Calculated properties

Q: What does PBEsol ΔSCF on r2SCAN+rVV10 geometries give for a C atom (in C12H29N3Ta; bonded to 2 H, N and C; one of 4 alike) of the adsorbed product of the step O-H* + Ta(NtBu)(NEt2)3 → O-Ta(NtBu)(NEt2)2* + HNEt2 on a-Ta2O5 (4.7 OH/nm²) (surface coverage 0.79 nm⁻²) (remark: not checked against measurements; one small patch, and a learned potential made the glass; the surface is metastable, as it has a lower form; the product may have lower forms)?
A: The core-level C 1s binding-energy shift (relative to C bonded to 2 H, N and C in gaseous Ta(NtBu)(NEt2)3, a mean over 6 such atoms) is -1.36 eV.

Task: estimate the ωB97M-V//r2SCAN+rVV10 result for the reaction Al* + 3 F* + 2 H2O(g) → Al vacancy + AlF(OH)2(g) + 2 HF(g) at a top Al atom (originally bonded to 3 F and 3 O) on fluorinated α-Al2O3(0001) with 10.2 F/nm² (surface: rebuilt, cell area: 1.37 nm²) (remark: r2SCAN+rVV10 missed its lab check on which materials etch; the surface has many rebuilt forms, and lower ones may exist).
Answer: ΔE_overall per atom removed 5.56 eV

Task: estimate the HISS result for substitutional C on the Si site near the Al2O3/4H-SiC(0001) interface (1.0 Å into the 4H-SiC from interface 1, the Si face, (0001), of 4H-SiC against Al2O3, at a site bonded to 3 C + 1 O, Fermi level at the VBM of 4H-SiC, against graphite and Si) (remark: one site in one model; includes a wider rearrangement of the stack; not checked against measurements).
Answer: E_f (q = +2) 3.93 eV, E_f (q = 0) 4.38 eV and E_f (q = -1) 8.37 eV

Q: What does r²SCAN give for an extra Cl atom in amorphous Ta50N32O18 (mean over cells, most stable site half filled in equilibrium with ideal Cl2 gas) (remark: not checked against measurements; a cell of the glass isn't fully settled; a most stable site has a host atom moved to another place, and a lower one may have been missed; a learned potential made the glass)?
A: The log₁₀(p/bar) of the gas at 25 °C is -52.0, the log₁₀(p/bar) of the gas at 100 °C is -39.7 and the log₁₀(p/bar) of the gas at 400 °C is -18.0.

Q: What does harmonic transition-state theory on RPBE//rev-vdW-DF2 give for the reaction Ni(dmap)2* → Ni(CH3N(CH3)CH2C(CH3)O)(dmap)* + H* on Ni/Si-terminated NiSi(111) precovered with 5.2 Cl per nm² (1.54 nm² cell, dmap: 1-dimethylamino-2-propoxide) (remark: the layer rearranges into a higher form than its reference, and a lower one may exist; the search may have missed a lower arrangement of the layer; may be too fast, as any rise to the separated fragments isn't counted)?
A: The log10 of the probability of reaction per impinging gas molecule at 300 °C, provided the layer does not block it is -20.7.

Task: estimate the ωB97M-V//ωB97X-D3(BJ) result for the gas-phase protolysis AlH(CH3)Cl + H2 → AlH2Cl + CH4.
Answer: molar reaction enthalpy ΔrH at T = 298 K -7.7 kJ mol⁻¹, reaction free energy ΔG at 100 °C and 1 bar -8.3 kJ mol⁻¹, reaction free energy ΔG at 200 °C and 1 bar -8.3 kJ mol⁻¹, reaction free energy ΔG at 300 °C and 1 bar -7.9 kJ mol⁻¹ and reaction free energy ΔG at 400 °C and 1 bar -7.3 kJ mol⁻¹

Task: estimate the rev-vdW-DF2 result for AlH(CH3)2* → AlH(CH3)* + CH3* over NiAl(110) terminated by Al and Ni, cyclopentadienyl precoverage 2.4 nm⁻² (lateral cell area: 1.64 nm²) (remark: this method missed its lab check on clean surfaces' barriers; the search may have missed a lower arrangement of the layer; the clean surface's cell may differ in width).
Answer: transition-state destabilization relative to the clean surface, both energies referenced to the gas (positive = less stable) 0.29 eV

Q: What does TASK give for an N dangling bond (backed by two Si) with added F near the interface of Si3N4 on the polar faces of GaN (5.4 Å into the amorphous Si3N4 from interface 1, the Ga face, (0001), of GaN against Si3N4) (remark: one site in one model; shallow levels aren't counted; a lower structure may be missing; the passivant doesn't stay bonded at the defect; the defect moves or rebonds away from this site)?
A: The thermodynamically stable charge state for EF at the GaN valence band maximum is -1 e and the charge state with the lowest formation energy for EF at the CBM of GaN is -2 e.

Task: estimate the r2SCAN on r2SCAN+rVV10 geometries result for a Cl atom (in AlCl; bonded to Al) of reacted AlCl3 (split into AlCl (on N) and 2 × Cl (on Si)) on bare β-Si3N4(10-10) (coverage 0.76 per nm²) (remark: other products may be lower).
Answer: initial-state Bader charge of Cl (no core hole) -0.79 e, Bader charge of Cl with the core hole (hole charge included) 0.04 e and screening electrons gained by the adsorbate with the core hole (Bader count, which overstates charge transfer) 0.18

Task: estimate the HISS result for O-site N near the a-SiO2/a-InGaZnO4 interface (1.3 Å from interface 1 on the amorphous InGaZnO4 side) (remark: one site in one model; a metastable level in HSE06; the same calculation in HSE06 missed its lab check).
Answer: defect level (+1/0) above EV of a-InGaZnO4 1.46 eV

Q: What does r2SCAN-D4//rev-vdW-DF2 give for the sublimation 1/2 Ti2(thd)2(OiPr)6(s) → TiC20H40O5(g) (molecular crystal, space group P-1, 1 formula unit per primitive cell, hypothetical packing copied from the Hf analogue, an ordered model of a disordered crystal) (remark: the same calculation in rev-vdW-DF2 missed its lab check on differences between like compounds)?
A: The sublimation energy excluding zero-point and thermal contributions is 151.9 kJ mol⁻¹ and the molar sublimation enthalpy Δ_subH_m(298 K) is 148.0 kJ mol⁻¹.

Task: estimate the HSE06 on r2SCAN+rVV10 geometries result for Ca/Zr co-substituted AlN in the layered hexagonal phase, kept flat, with cation-site fractions of 16.7% and 16.7%, respectively (in-plane cell vectors of the wurtzite phase's (0001) plane scaled by +1% biaxial strain, one special quasi-random Al32Ca8Zr8N48 cell) (remark: not checked against measurements).
Answer: relative energy (wurtzite film = 0) 249.1 meV per formula unit

Q: What does DD-RSH-CAM give for Ir on Zn's site in Zn2SnO4 (P4122) (on the 4a site with 6 O neighbours at a mean 2.13 Å)?
A: The PL band width W(300 K) for electron capture by the +2 state is 0.62 eV.

Q: What does DD-RSH-CAM give for an interstitial Pd atom (Pd_i) in rhombohedral Bi3SbTe6 (R-3m, no. 166) (atomically ordered alloy)?
A: The nearest-neighbour distance dNN of Pd (neighbour: Te), charge 0 is 2.84 Å.

Task: estimate the r2SCAN+rVV10 result for the reaction Si-O + HCl → Si-Cl + H-O of one molecule with one Si-O bond in amorphous SiO2 of ordinary density, built by bond switching (at one 1.62 Å bond picked as typical, with the attacked Si bonded to 4 O, and the leaving O to 2 Si at an angle of 156° to the bond) (remark: barely checked against measurements; the glass is a bond-switching model; probably about 0.2 eV too low, to judge by coupled cluster on molecules; the attacked bond doesn't fully break).
Answer: reaction barrier measured from the free molecule and the empty glass 1.70 eV and E_act with respect to the molecule's most favorable state next to the bond 2.12 eV

Task: estimate the PBEsol on r2SCAN+rVV10 geometries result for Ca/Hf co-doped SrTiO3 perovskite (1 Ca replacing Sr and 1 Hf replacing Ti per 8 f.u.) (one special quasirandom structure, stress-free, space group P1, pseudo-cubic axes ordered a ≤ b ≤ c) (remark: not checked against measurements).
Answer: mean Z*aa(Sr) 2.53 e, bb component of the Born effective charge tensor averaged over Sr sites 2.54 e, mean strontium Born dynamical charge along c 2.55 e, mean Z*aa(Ca) 2.55 e, bb component of the Born effective charge tensor averaged over Ca sites 2.66 e and mean calcium Born dynamical charge along c 2.38 e